First-principles data

| crystal | system | method | remark | energy relative to the wurtzite phase [meV per formula unit] |
|---|---|---|---|---|
| Ca/Zr co-doped rocksalt Al0.75Sc0.25N with 8.33% Ca and 8.33% Zr on the cation sites | stress-free, one quasi-random Al28Sc12Zr4Ca4N48 cell | HSE06 on r2SCAN+rVV10 geometries | the same calculation in r2SCAN+rVV10 missed its lab check | 119.7 |
| zinc blende Al0.75Sc0.25N with As on 8.33% of the anion sites | stress-free, one quasi-random Al36Sc12N44As4 cell | HSE06 on r2SCAN+rVV10 geometries | not checked against measurements | 113.7 |
| rock salt AlN with Li on 4.17% of the cation sites and Si on 8.33% of the cation sites | stress-free, one quasi-random Al42Si4Li2N48 cell | LDA | the same calculation in r2SCAN+rVV10 missed its lab check | 217.8 |
| layered hexagonal (held flat) GaN with Sr on 12.5% of the cation sites and Zr on 12.5% of the cation sites | stress-free, one quasi-random Ga36Sr6Zr6N48 cell | r²SCAN | not checked against measurements | 332.9 |
| Na/Al co-doped rocksalt ZnO with 4.17% Na and 4.17% Al on the cation sites | stress-free, one quasi-random Zn44Na2Al2O48 cell | r2SCAN+rVV10 | this method missed its lab check | 121.0 |
| Zn0.67Mg0.33O in the flat-layer P6_3/mmc-type hexagonal structure (planarity imposed), 16.7% of cation sites occupied by Ca | stress-free, one quasi-random Zn24Mg16Ca8O48 cell | LDA | not checked against measurements | 12.9 |
| sphalerite-structure AlN:(B,Y) with 4.17 at.% B and 4.17 at.% Y relative to all cations | stress-free, one quasi-random Al44B2Y2N48 cell | HSE06 on r2SCAN+rVV10 geometries | not checked against measurements | 59.7 |
| layered hexagonal (held flat) AlN with Sr on 12.5% of the cation sites and Ti on 12.5% of the cation sites | stress-free, one quasi-random Al36Sr6Ti6N48 cell | r2SCAN+rVV10 | not checked against measurements | 214.8 |